With r2SCAN+rVV10, we obtain for Ni2PtS6 (space group C2/m) an EFG Vzz (Ni) of 0.99 ×10²¹ V/m², an EFG asymmetry (Ni) of 0.65, a magnitude of the Ni quadrupole coupling constant of 3.87 MHz and a highest Ni NQR frequency of 2.07 MHz.

Calculations on Ga3PdRu2Sc3 (space group P-62m, no. 189) with r2SCAN yield a gallium 4s occupation number per atom of 1.2, a mean energy of the filled gallium 4s states measured from the Fermi level of -6.70 eV, a gallium 4p occupation number per atom of 2.2 and a mean energy of the filled gallium 4p states measured from the Fermi level of -2.88 eV.

With r2SCAN, we obtain for CsBC2F8 (space group P21/m) an EFG Vzz (Cs) of 4.72 ×10²¹ V/m², an EFG asymmetry (Cs) of 0.98, a magnitude of the Cs quadrupole coupling constant of 0.392 MHz, a highest Cs NQR frequency of 0.075 MHz, an EFG Vzz (B) of -1.20 ×10²¹ V/m² and an EFG asymmetry (B) of 0.85.

Calculations on Al4MgSr (space group P6/mmm, no. 191) with r2SCAN yield a mean atoms-in-molecules (AIM) charge on Sr of 1.30 e, a mean atoms-in-molecules (AIM) charge on Mg of 1.51 e and a mean atoms-in-molecules (AIM) charge on Al of -0.70 e.

With r2SCAN+rVV10, we obtain for RhV3S8 (space group C2) an orbital-resolved DOS at EF for Rh 4d (eV⁻¹ per Rh atom) of 0.006, an orbital-resolved DOS at EF for V 3d (eV⁻¹ per V atom) of 0.057 and an orbital-resolved DOS at EF for S 3p (eV⁻¹ per S atom) of 0.012.

Calculations on TiPt3Al2 (space group P-3m1) with r2SCAN yield a plasma frequency of 4.02 eV, a √⟨v_F²⟩ of 4.15 ×10⁵ m/s, a bulk resistivity × electron mean free path of 13.8 ×10⁻¹⁶ Ω m², a minimum unscreened plasma frequency of 3.13 eV, a max. plasma freq. of 4.39 eV and a resistivity–mean free path product along the best axis of 12.0 ×10⁻¹⁶ Ω m².

With r2SCAN, we obtain for Co3Ge5Tb2 (space group Ibam, no. 72) a (ρλ)_max (worst transport axis) of 24.7 ×10⁻¹⁶ Ω m² and a degree of transport spin polarisation of 21 %.

With r2SCAN+rVV10, we obtain for ordered Cs0.375Rb0.5Na0.125I (space group R-3m, no. 166) a closest Na–I contact distance of 3.50 angstrom, a closest Rb–I contact distance of 3.60 angstrom and a closest Cs–I contact distance of 3.76 angstrom.

With r2SCAN, we obtain for AuGePr (space group P6_3mc, no. 186) a G of 44.3 GPa, a Young's modulus E of 114 GPa, a Poisson's ratio of 0.29, a theoretical density of 9.79 g cm⁻³, a B of 85.3 GPa and an A^U of 0.50.

With r2SCAN, we obtain for Ba3O5Rh (space group P4/mbm, no. 127) a mean atoms-in-molecules (AIM) charge on Ba of 1.56 e, a mean atoms-in-molecules (AIM) charge on Rh of 1.27 e and a mean atoms-in-molecules (AIM) charge on O of -1.19 e.

Calculations on Al8Ir2Si (space group C2/m, no. 12) with r2SCAN yield a reflectance (λ = 450 nm) of 58 %, a reflectance (λ = 550 nm) of 54 %, a reflectance (λ = 633 nm) of 51 % and a reflectance (λ = 650 nm) of 51 %.

Calculations on C2H6KO10P2V2 (space group P-1, no. 2) with r2SCAN+U+rVV10 yield an E_f of -1.6 eV/atom.